Simulation summary

At the PBE level, SrHfRu$_2$Ge$_2$ [Pmn2$_1$] shows a cell parameter a of 4.429 Å, a lattice constant b of 7.405 Å, a unit-cell parameter c of 7.128 Å, a mass density of 8.716 g/cc, a nearest-neighbor distance averaged over all atoms of 2.612 Å and a shortest center-to-vertex distance in the Ru coordination polyhedron of 2.495 Å.
At the r2SCAN+D3(BJ)-ATM level, ordered Zr$_{0.5}$Hf$_{0.5}$O$_2$ [P2/c] shows a theoretical minimum vertical band gap of 4.795 eV.
At the r²SCAN level, Ti2NbGe6 [C222] (-3% biaxial strain in the (010) plane, other dimensions held) shows an electronic DOS in a window of about ±0.2 eV centered on the Fermi energy of 0.301 states/eV per atom, an elastic strain energy of 36.74 meV atom⁻¹ and a ⟨σ$_∥$⟩ (tension positive) of -13.10 GPa.
In the lab, HgTe (F-43m) shows a density of 8.17 g/cm³ and a = 6.46 Å (coloradoite, cubic). At the PBEsol level, HgTe [F-43m] shows a mass density of 7.874 g/cc, a nearest-neighbor distance averaged over all atoms of 2.822 Å, a cell parameter a of 6.518 Å and a mean distance d$_{avg}$ of the 4 nearest atoms from the Te site of 2.822 Å.
According to optB88-vdW, AuCuSn8 [C222] has a formation enthalpy of 0.0 eV atom⁻¹.
According to PW91, RbAuSe [Cmcm] ((100)-plane biaxial strain: +2.4%, cell clamped out of plane) has a direction-averaged hole mass m$_h$ (harmonic mean) of 0.931 m0, an elastic strain energy of 3.840 meV atom⁻¹ and a ⟨σ$_∥$⟩ (tension positive) of 0.670 GPa.
According to r2SCAN+rVV10, ordered Mo$_{0.75}$W$_{0.25}$S$_2$ [P$\bar{6}$m2] has a theoretical energy band gap of 0.9 eV.
When Ge (Fd-3m) is measured, the shear modulus is 54.5 GPa (isotropic aggregate from single-crystal elastic data), the Young's modulus is 132 GPa, the Poisson's ratio is 0.278 (cubic), the Knoop hardness is 800 kgf/mm² (diamond, 298 K) and the longitudinal speed of sound is 5400 m/s (low frequency). At the GFN1-xTB (tight binding) level, diamond-cubic germanium [Fd$\bar{3}$m] shows a shear modulus (VRH average) of 33.88 GPa, a Young's modulus (Voigt–Reuss–Hill average) of 87.44 GPa, a total-energy difference E − E_P43212 of -157.1 meV atom⁻¹, a ν$_H$ of 0.291, an estimated Vickers hardness (empirical correlation) of 5.115 GPa and a longitudinal acoustic velocity (polycrystalline average) of 4.819 km/s.
According to PBEsol, CoNi$_3$Ge$_2$Si$_2$ [P4mm] (uniaxially strained by -0.8% along [001]) has a theoretical energy band gap of 0.0 eV.
According to PBE, GdCuSb$_2$ [P4/nmm] ((100) plane strained biaxially by -1.5%) has a volume per atom of 23 Å³ per atom.
At the PBEsol level, Sr$_2$InSbN$_4$ [C2/m] shows a theoretical energy band gap of 0.4 eV.
At the LDA level, ordered FeS$_{0.5}$Se$_{0.5}$ [C222] shows an electronic DOS in a window of about ±0.4 eV centered on the Fermi energy of 1.245 states/eV per atom and a largest local magnetic moment (spin contribution) of 2.360 μ_B.
According to r²SCAN, LaBi$_2$FeO$_6$ [R3] (under 5 GPa) has a volume per atom of 14 Å³ per atom.
According to PET-OMat-S (machine-learned potential), ordered Si$_{0.5}$Ge$_{0.5}$ [Imm2] ((001)-plane biaxial strain: -1.5%, cell clamped out of plane) has an elastic strain energy of 5.630 meV atom⁻¹ and a ⟨σ$_∥$⟩ (tension positive) of -2.655 GPa.
According to PBEsol+U, ZrTi$_5$N$_4$O$_6$ [Cm] ((001) plane strained biaxially by +1%) has a theoretical energy band gap of 2.2 eV.
According to MACE-MPA-0 (machine-learned potential), TiV$_4$Si$_3$ [I4/mcm] ((001)-plane biaxial strain: +2.4%, cell clamped out of plane) has an elastic strain energy of 22.19 meV atom⁻¹ and a ⟨σ$_∥$⟩ (tension positive) of 10.34 GPa.